At the r2SCAN level, Hf3TiNi2 [Fd-3m] shows a formation enthalpy of -0.29 eV/atom.
According to HSE06, silicon-I has a formation enthalpy of 0.00 eV/atom.